{"compound": "orthorhombic CuO5Se2", "space_group": "Pbcn", "method": "DFT (r2SCAN)", "separation of the two highest valence bands in the VBM spin channel [eV]": 0.00}
{"compound": "monoclinic Br6I2In3U", "space_group": "C2/m", "method": "r²SCAN+U", "separation of the two highest valence bands in the VBM spin channel [eV]": 0.00}
{"compound": "monoclinic Ag3LiNp2S6", "space_group": "C2/m", "method": "DFT (r2SCAN)", "separation of the two highest valence bands in the VBM spin channel [eV]": 0.01}
{"compound": "CaCuF4", "space_group": "Cmc21", "method": "DFT (r2SCAN)", "separation of the two highest valence bands in the VBM spin channel [eV]": 0.00}
{"compound": "tetragonal GaMgO4V", "space_group": "P41", "method": "r²SCAN+U", "separation of the two highest valence bands in the VBM spin channel [eV]": 0.00}
{"compound": "monoclinic Ba2CuF14Mo2", "space_group": "C2/c", "method": "r²SCAN+U", "separation of the two highest valence bands in the VBM spin channel [eV]": 0.00, "energy distance to the opposite-spin VBM [eV]": 0.61}
{"compound": "rhombohedral ZnCoCm2O6", "space_group": "R-3", "method": "r²SCAN+U", "separation of the two highest valence bands in the VBM spin channel [eV]": 0.00}
{"compound": "triclinic AcO6ReSr2", "space_group": "P-1", "method": "DFT (r2SCAN)", "separation of the two highest valence bands in the VBM spin channel [eV]": 0.04}
{"compound": "trigonal O6SbSnV", "space_group": "P-31c", "method": "r²SCAN+U", "separation of the two highest valence bands in the VBM spin channel [eV]": 0.00}
{"compound": "Li2CrCl4", "space_group": "C2/m", "method": "r²SCAN+U", "separation of the two highest valence bands in the VBM spin channel [eV]": 1.01}
{"compound": "SrLa2Cu2O6", "space_group": "I4/mmm", "method": "DFT (r2SCAN)", "separation of the two highest valence bands in the VBM spin channel [eV]": 0.00}
{"compound": "trigonal Br6CsNaTc", "space_group": "P-31c", "method": "r²SCAN+rVV10", "separation of the two highest valence bands in the VBM spin channel [eV]": 0.00}
{"compound": "tetragonal Ba2CaCdCu2O6", "space_group": "P4/mmm", "method": "DFT (r2SCAN)", "separation of the two highest valence bands in the VBM spin channel [eV]": 0.00}
{"compound": "Ba2GaTiTe5", "space_group": "Cmc21", "method": "r²SCAN+rVV10", "separation of the two highest valence bands in the VBM spin channel [eV]": 0.00}
{"compound": "RaFeRuO6", "space_group": "P312", "method": "r²SCAN+U", "separation of the two highest valence bands in the VBM spin channel [eV]": 0.63}
{"compound": "triclinic BaF6La", "space_group": "P-1", "method": "DFT (r2SCAN)", "separation of the two highest valence bands in the VBM spin channel [eV]": 0.01, "energy distance to the opposite-spin VBM [eV]": 0.05}
{"compound": "tetragonal BrCs2I5Nb", "space_group": "I4mm", "method": "r²SCAN+rVV10", "separation of the two highest valence bands in the VBM spin channel [eV]": 0.65}
{"compound": "orthorhombic Al2Fe", "space_group": "Fddd", "method": "DFT (r2SCAN)", "separation of the two highest valence bands in the VBM spin channel [eV]": 0.03}
{"compound": "Fe2CrSi", "space_group": "Fm-3m", "method": "DFT (r2SCAN)", "separation of the two highest valence bands in the VBM spin channel [eV]": 0.28}
{"compound": "Sr2NpO2N2", "space_group": "I4/mmm", "method": "DFT (r2SCAN)", "separation of the two highest valence bands in the VBM spin channel [eV]": 0.37}
{"compound": "cubic CaH6MnNa", "space_group": "F-43m", "method": "DFT (r2SCAN)", "separation of the two highest valence bands in the VBM spin channel [eV]": 1.30}
{"compound": "cubic Gd2O7Zr2", "space_group": "Fd-3m", "method": "DFT (r2SCAN)", "separation of the two highest valence bands in the VBM spin channel [eV]": 0.00}
{"compound": "monoclinic CmCO", "space_group": "C2/m", "method": "DFT (r2SCAN)", "separation of the two highest valence bands in the VBM spin channel [eV]": 0.30}
{"compound": "K2RuCl6", "space_group": "C2/m", "method": "r²SCAN+rVV10", "separation of the two highest valence bands in the VBM spin channel [eV]": 0.09}